First-principles data

[RPBE on rev-vdW-DF2 geometries] single In atom on free-standing monolayer 1H-TaS2 with a single Ta vacancy (remark: the same calculation in r2SCAN+rVV10 missed its lab check; the highest hop lies on one face, not in the crossing): E_TS − E_free atom for penetration through the sheet = -2.12 eV, energy of the penetration transition state referenced to the adatom on the pristine sheet = 0.46 eV
[PBE0-D3(BJ)/SMD//B3LYP-D4 with no outer waters] formation of [Ru(C9H6NO)(H2O)4]²⁺ and 2 H2O from [Ru(H2O)6]³⁺ and C9H6NO⁻ in aqueous solution, ligand, in any protonation state: 8-hydroxyquinolinate (remark: the same calculation in ωB97M-V/SMD missed its lab check; the method's mean absolute error on like measurements is 8.8 log units): log10 of the association constant at 25 °C = 38.0
[PBEsol on r²SCAN geometries] iridium interstitial in amorphous Si3N4, in the 0 charge state, mean over the most stable site of each cell (remark: not checked against measurements; a learned potential made the glass; the guest binds to a flaw of the glass in some cells; the glass settled further in some cells): E_sol vs. bulk Ir = 2.44 eV, incorporation energy relative to an isolated Ir atom = -5.94 eV
[ωB97X-D3(BJ)] gaseous PO2H⁺, doublet, cation of: hydridodioxophosphorus: net Hirshfeld charge on the P atom = 0.87 e, lowest net atomic charge on O from Hirshfeld population analysis = -0.14 e, maximum Hirshfeld partial charge among the O atoms = 0.10 e, net Hirshfeld charge on the H atom = 0.17 e, net Hirshfeld spin population at the P site = 0.06, lowest Hirshfeld spin population on a single O atom = 0.05
[B2GP-PLYP-D3(BJ)//ωB97X-D3(BJ)] the gas-phase dissociative ionization e⁻ + Si(CH2SiMe3)Cl3 → Si(CH2SiMe3)Cl2⁺ + Cl + 2 e⁻ (remark: not checked against measurements): thermochemical onset at 0 K = 11.39 eV
[hybrid DFT (HSE06)] N dangling bond (backed by two Ga and one Al) near the interface of Si3N4 on the polar faces of Al0.25Ga0.75N, 0.9 Å into the Al0.25Ga0.75N from interface 2, the N face, (000-1), of Al0.25Ga0.75N against Si3N4, total charge 0, reaction: N• + H2 → N-H + H (remark: one path at one site in one model; the released atom ends up bonded, not free; an end point may not be fully relaxed; not checked against measurements): energy of the initial state with respect to the neutral dangling bond plus free H2 = 0.18 eV, asymptotic reaction energy (separated reactants to separated products) = -0.35 eV
[LAK on r²SCAN geometries] amorphous In-Ga-Zn oxide (In:Ga:Zn = 5:1:3), Zn atom (bonded to 3 O; 2.64 Å from the defect) at interstitial H (charge -1; as a hydroxyl; nearest metals Zn at 2.3 Å, Zn at 2.6 Å, Zn at 2.6 Å, In at 2.7 Å and Ga at 3.0 Å) (remark: such values missed their lab check; a learned potential made the glass; it may ionize in a larger cell; metals trap two of the electrons, and in HSE06 such forms are almost never as stable as charge +1): ⁶⁷Zn NMR quadrupolar coupling parameter C_Q = -13.8 MHz
[LDA on r²SCAN+rVV10 geometries] wurtzite Al0.167Sc0.417Ga0.417N, 180° domain wall, (11-20) wall plane, armchair IDB, one randomly generated alloy supercell, N = 240 sites (remark: not checked against measurements): domain wall energy = 201 mJ/m², mean barrier for uniform one-step translation of the domain wall without kinks or nuclei = 138 mJ/m²
[scalar-relativistic ωB97M-V] isolated Te⁰–Hg⁰ atom pair, lowest state found, impact parameter b = 0, vs. E_cm (remark: not checked against measurements): closest-approach distance at 1 eV = 2.200 Å, closest-approach distance at 3 eV = 2.038 Å, closest-approach distance at 10 eV = 1.807 Å, closest-approach distance at 30 eV = 1.564 Å, closest-approach distance at 100 eV = 1.285 Å, closest-approach distance at 300 eV = 1.037 Å
[r²SCAN-D4//PBE0-D3(BJ)] gas-phase reaction Y(NH2)3 → Y(NH2)2 + NH2 (remark: not checked against measurements): bond strength as the dissociation enthalpy at T = 298 K = 388.9 kJ mol⁻¹
[DFT (r2SCAN)] amorphous ternary oxide containing indium and gallium in a mole ratio of 1 to 2, Ga atom (bonded to 5 O; 2.93 Å from the defect) at interstitial H (charge -1; as a hydroxyl; nearest metals Ga at 2.5 Å, In at 2.6 Å, Ga at 2.6 Å, In at 2.8 Å and Ga at 2.9 Å) (remark: such values missed their lab check; a learned potential made the glass; metals trap two of the electrons, and in HSE06 such forms are almost never as stable as charge +1; includes a lasting rearrangement of the glass): ⁷¹Ga NMR quadrupolar coupling parameter C_Q = 19.6 MHz, η (EFG) = 0.83
[CCSD(T)//ωB97X-D3(BJ)] the gas-phase ligand exchange MoF5 + Si2H6 → MoHF4 + SiH3SiH2F (remark: not checked against measurements): ΔH_rxn at 298 K = -34.5 kJ mol⁻¹